First-principles data

r²SCAN+rVV10 run on tetragonal P4mm PbTiO₃(001) ferroelectric capacitor with Pt(001) electrodes under short-circuit boundary conditions, 17 cation planes thick, ending in TiO2, fcc Pt strained to fit the film, abrupt single-domain model, with Hf in place of all the outermost cations at its top interface, polarized toward the top interface, planes counted from the interface that the polarization points away from (remark: not checked against measurements) finished: out-of-plane polar cation-anion offset in cation plane 13 = 0.38 Å, out-of-plane polar cation-anion offset in cation plane 14 = 0.54 Å, out-of-plane polar cation-anion offset in cation plane 15 = 0.38 Å, out-of-plane polar cation-anion offset in cation plane 16 = 0.53 Å, out-of-plane polar cation-anion offset in cation plane 17 = 0.66 Å